Calculated properties

Bi4Sb4S6TeSe5 (space group Pm, monoclinic) by PET-OMat-S+D3(BJ) (machine-learned potential) => atomic volume 26.5 Å³ per atom
SnPtS3Se (space group Pm) by PBE+D3(BJ) (remark: without LO-TO splitting) => top zone-centre optical mode 323 1/cm
GeSi3 (space group P3m1, trigonal), substitutional indium on the silicon site (site 8 of 12), 1 in 48 by r²SCAN (remark: doubtful: the moment doesn't fit the electron count, so bands are partly filled on this k-mesh) => net μ_spin per cell 0.556 μB, largest single-site spin moment (m_max) 0.044 μB
(010)-oriented Ti6C5N surface (space group C2/m, monoclinic), 4.5 Å film by r²SCAN (remark: doubtful: it includes the strain energy of another functional's geometry) => γ_surf 4.09 J/m^2
AuTlI4 (space group P21/c, monoclinic), isolated sheet, 2 layers by HSEsol => calculated bandgap energy 0.90 eV
VAsBr (space group P3m1, trigonal), isolated sheet, 3 layers by PBE+D3(BJ) => electronic density of states near the Fermi level (within about 0.2 eV) 0.793 states/eV per atom, spin polarization near the Fermi level 17.33 %, largest single-site spin moment (m_max) 0.665 μB
GeSi7 (space group R3) by LDA => electronic density of states near the Fermi level (within about 0.4 eV) 0.128 states/eV per atom
Sn4SSe7 (space group Pm), neutral S-on-Se antisite (site 2 of 7), 24-atom cell by r²SCAN+D3(BJ) => average outward relaxation of the first-neighbor shell around the defect -0.022 Å, maximum host-atom displacement 0.027 Å
Ta3Pb (space group Pm-3n, cubic) by PBE (remark: doubtful) => electronic density of states near the Fermi level (within about 0.4 eV) 0.877 states/eV per atom
YAl2 (space group I41/amd, tetragonal) by PBE (remark: doubtful) => electronic density of states near the Fermi level (within about 0.4 eV) 0.521 states/eV per atom
C, substitutional boron atom in a sheet, under +3.2% of biaxial strain in its plane, 1 in 32 by PBE => E_vac − E_F 5.28 eV
(001)-oriented GeSiO4 surface (space group C2, monoclinic), 6.3 Å film by PBEsol => γ_surf 1.35 J/m^2
ReSSe (space group P-3m1, trigonal) by r²SCAN+rVV10 (remark: doubtful: it includes the strain energy of another functional's geometry) => heat of formation -0.25 eV/atom
SeS2 (space group C2, monoclinic) by LDA (remark: doubtful: it relaxed to a cell whose proportions differ from the given one's by over 8%) => ΔE_mix vs. P3221 Se and P3221 S 25.24 meV per atom
Mg3Cd3SeTe5 (space group P3m1), neutral Cd-on-Te antisite (site 1 of 5), 36-atom cell by r²SCAN (remark: doubtful: the moment doesn't fit the electron count, so bands are partly filled on this k-mesh) => net μ_spin per cell 1.334 μB, largest single-site spin moment (m_max) 0.106 μB
Ge3Si5 (space group Amm2, orthorhombic), neutral hydrogen in an interstitial position, 32-atom cell by r²SCAN => maximum host-atom displacement 0.467 Å
MnVFe2Co2Si2 (space group P-4m2) by RPBE => net spin moment 0.75 Bohr magnetons per atom
(110)-oriented TaRu2Al surface (space group P4/mmm, tetragonal), 6.6 Å film by PBE => average nearest-neighbor distance ⟨d_NN⟩ 2.613 Å, film thickness (nucleus to nucleus) 4.622 Å, separation of the closest pair of atoms 2.545 Å
ScAlN2 (space group C2/m, monoclinic) by PBE (remark: doubtful: it includes the strain energy of another functional's geometry) => heat of formation -1.45 eV/atom
(11-20)-oriented Be2BiI surface (space group P3m1, trigonal), 6.2 Å film by HSE06+D3(BJ) (remark: doubtful: the cells may differ in a second way, such as a distortion that only some of them made, so their differences needn't come from the stated change) => ionisation energy 4.41 eV
(100)-oriented PbFCl-type LaOCl surface, 6.1 Å film by PBE => electron affinity 1.10 eV
Rb2PdTe2 (space group Immm), (100) surface, 5.9 Å film by LDA => γ_surf 0.63 J/m^2
Pb2SSe (space group R-3m), (11-20) surface, 6.5 Å film by PBEsol => E_vac − E_F 4.18 eV
In4AlAs3PSb (space group P1) by PBEsol+D3 => electron effective mass 0.03 mₑ
(110)-oriented MnPtSb surface (space group F-43m, cubic), 4.3 Å film by PET-OMat-S (machine-learned potential) => γ_surf 0.97 J/m^2
CsRbZrF6 (space group P3m1, trigonal) by PBEsol => electron effective mass 2.99 mₑ
(100)-oriented InAl2P3 surface (space group I-4m2, tetragonal), 7.9 Å film by rVV10 => ionisation energy 5.60 eV
In5P3Sb2 (space group R3m, rhombohedral) by r²SCAN+D4 => calculated bandgap energy 0.00 eV
Ba2Pd4PNSb2 (space group P4mm, tetragonal) by PBEsol (remark: doubtful) => electronic density of states near the Fermi level (within about 0.4 eV) 0.447 states/eV per atom
Ti2CN (space group C2/m), O substituting for N, 25% O by r²SCAN+D3(BJ)-ATM => electronic density of states near the Fermi level (within about 0.4 eV) 0.350 states/eV per atom
HfZr5N6 (space group Pmmm), P substituting for N (site 4 of 4), 1 in 12 by PBE => electronic density of states near the Fermi level (within about 0.4 eV) 0.326 states/eV per atom
WMo3N4 (space group P-3m1, trigonal), substitutional titanium on the tungsten site, 1 in 4 by RPBE => electronic density of states near the Fermi level (within about 0.4 eV) 0.410 states/eV per atom